ordered Al0.5In0.5S in R-3m | r2SCAN | density: 4.182 g/cc | average nearest-neighbor distance ⟨dNN⟩: 2.621 angstrom | a: 3.547 angstrom | unit cell dimension c: 22.51 angstrom | mean distance d_avg of the 6 nearest atoms from the Al site: 2.433 angstrom
Bi3Sn4In4Sb in P-43m | r2SCAN | density: 6.967 g/cc | average nearest-neighbor distance ⟨dNN⟩: 3.170 angstrom | a: 7.375 angstrom | average distance from Bi to its 4 nearest neighbors: 3.217 angstrom | average distance from Sb to its 4 nearest neighbors: 3.124 angstrom
SnGePb6 in P3m1 | r2SCAN | density: 7.727 g/cc | average nearest-neighbor distance ⟨dNN⟩: 2.884 angstrom | a: 4.762 angstrom | unit cell dimension c: 15.70 angstrom | mean distance d_avg of the 4 nearest atoms from the Pb site: 2.947 angstrom
Ga6NP2As3 in P3m1 | r2SCAN | density: 4.987 g/cc | average nearest-neighbor distance ⟨dNN⟩: 2.291 angstrom | a: 3.839 angstrom | unit cell dimension c: 18.76 angstrom | mean radius of the first coordination shell around the gallium site: 2.345 angstrom
Pt2NaSe3 in R-3m | r2SCAN | density: 7.774 g/cc | average nearest-neighbor distance ⟨dNN⟩: 2.571 angstrom | a: 7.401 angstrom | unit cell dimension c: 17.56 angstrom | mean distance d_avg of the 6 nearest atoms from the Na site: 3.154 angstrom
Al8Mg in I4/mmm | PBEsol | density: 2.643 g/cc | average nearest-neighbor distance ⟨dNN⟩: 2.834 angstrom | a: 8.618 angstrom | unit cell dimension c: 4.063 angstrom | mean distance d_avg of the 12 nearest atoms from the Al site: 2.870 angstrom
Cs3SO4F in P-43m | HSE06 | density: 3.996 g/cc | average nearest-neighbor distance ⟨dNN⟩: 2.151 angstrom | a: 5.977 angstrom | mean distance d_avg of the 4 nearest atoms from the S site: 1.482 angstrom
MgPb4S5 in R3m | r2SCAN | density: 5.299 g/cc | average nearest-neighbor distance ⟨dNN⟩: 2.665 angstrom | a: 4.076 angstrom | unit cell dimension c: 66.23 angstrom | mean distance d_avg of the 4 nearest atoms from the Pb site: 2.885 angstrom